First-principles data

| Crystal | Space group | System | Theory | Remark | Result |
|---|---|---|---|---|---|
| 2H-MoSe$_2$ | - | Mg at an interstitial site | r2SCAN+rVV10 | - | distance from the Mg atom to its nearest neighbour, Se (charge +2) 2.59 Å; distance from the Mg atom to its nearest neighbour, Se (charge +1) 2.58 Å; distance from the Mg atom to its nearest neighbour, Se (charge 0) 2.58 Å |
| alpha-GeSe | Pnma, no. 62 | Mg at an interstitial site | DD-RSH-CAM | this charge state isn't settled | distance from the Mg atom to its nearest neighbour, Se (charge +2) 2.53 Å |